DFT results

formula	case	theory	remark	result
hydroxylated (101) face of α-cristobalite SiO<sub>2</sub> with 4.9 OH nm⁻² present as single silanols	band of the Zr-O stretch of O bonded to Hf and Zr (mixed with the Zr-N stretch of N bonded to two C and Zr; Hf-O stretch of OH bonded to Hf and Zr; one mode per cell) at the reacting site after the step Hf-O-H* + Zr(NMe2)4 → Hf-O-Zr(NMe2)3* + HNMe2 (earlier: HfCl4 binds at O-H and loses Cl as HCl, then H2O replaces the grafted group's Cl with OH, releasing HCl (three times)), supercell cross-section 1.6 nm²	r2SCAN+rVV10	not checked against measurements; the product may have lower forms; less sure, as it couples to atoms that were held	infrared intensity (per cell, field normal to the surface) 89 km/mol
H–Si(100)(2×1) with one Si–H bond per dimer atom	band of the Si-H stretch of SiH bonded to three Si (the higher in wavenumber of 2 such; one mode per cell) at the reacting site after the step Si-H* + Hf(NEt2)4 → Si-Hf(NEt2)3* + HNEt2, supercell cross-section 1.2 nm²	DFT-PBEsol	not checked against measurements; the product may have lower forms; rough, from few k-points	infrared intensity (per cell, summed over both in-plane directions) 13 km/mol